Computed values

Within DFT (r2SCAN), a C dangling bond with three Si neighbors and an added Cl atom near the 4H-SiC(0001)/Al₂O₃ interface (1.0 Å deep in 4H-SiC, interface 2, C-face (0001̄) 4H-SiC/Al₂O₃) (remark: one site in one model; the site was built around H, so may be tight; a lower structure may be missing; includes a wider rearrangement of the stack; not checked against measurements) is found to have a binding energy (positive if bound) relative to a free Cl atom (charge 0 before and after) of 2.34 eV and a binding energy (positive if bound) relative to a free Cl atom (Fermi level at the VBM of 4H-SiC) of 2.34 eV.
a Ga DB (As_3 back-bonds) with added Cl near the HfO₂/GaAs(110) interface (depth 0.9 Å in GaAs, interface 2 = lower (110) GaAs face meeting HfO₂) was studied in DFT (r2SCAN) (remark: one site in one model; the site was built around H, so may be tight; a lower structure may be missing; the passivant also bonds to other atoms; not checked against measurements), where its binding energy (positive if bound) relative to a free Cl atom (charge 0 before and after) equals 3.77 eV, its binding energy (positive if bound) relative to a free Cl atom (Fermi level at the VBM of GaAs) equals 2.96 eV, its binding energy (positive if bound) relative to a free Cl atom (Fermi level at mid-gap of GaAs) equals 3.39 eV and its binding energy (positive if bound) relative to a free Cl atom (Fermi level at the CBM of GaAs) equals 3.77 eV.
Within HISS, an O vacancy with added Cl near the SiO₂/Si₃N₄ interface (0.2 Å from interface 1 on the amorphous Si₃N₄ side) (remark: one site in one model; not checked against measurements) is found to have a binding energy (positive if bound) relative to a free Cl atom (charge 0 before and after) of 1.24 eV.
a Ge DB (back bonds: 2 Ge, 1 O) + Cl near the GeO₂/Ge(001) interface (at a depth of 0.8 Å in the Ge from interface 1) was studied in hybrid DFT (HSE06) (remark: one site in one model; the site was built around H, so may be tight; a lower structure may be missing; not checked against measurements), where its binding energy (positive if bound) relative to a free Cl atom (charge 0 before and after) equals 2.63 eV, its binding energy (positive if bound) relative to a free Cl atom (Fermi level at the VBM of Ge) equals 2.63 eV, its binding energy (positive if bound) relative to a free Cl atom (Fermi level at mid-gap of Ge) equals 2.55 eV and its binding energy (positive if bound) relative to a free Cl atom (Fermi level at the CBM of Ge) equals 2.22 eV.
an N vacancy with added Cl near the Al₂O₃/Al₀.₂₅Ga₀.₇₅N(0001) interface (1.5 Å from the Al₂O₃/Ga-face Al₀.₂₅Ga₀.₇₅N(0001) interface (interface 1), on the Al₀.₂₅Ga₀.₇₅N side) was studied in DFT (r2SCAN) (remark: one site in one model; the defect moves or rebonds away from this site; not checked against measurements), where its binding energy (positive if bound) relative to a free Cl atom (charge +2 before and after) equals 2.35 eV, its binding energy (positive if bound) relative to a free Cl atom (charge +1 before and after) equals 0.57 eV, its binding energy (positive if bound) relative to a free Cl atom (Fermi level at mid-gap of Al0.25Ga0.75N) equals 1.93 eV and its binding energy (positive if bound) relative to a free Cl atom (Fermi level at the CBM of Al0.25Ga0.75N) equals 0.74 eV.